SevenNet-0 (machine-learned potential) gives RuIr2Co2 (R-3m) (remark: without LO-TO splitting) a highest Γ-point phonon frequency of 237 1/cm.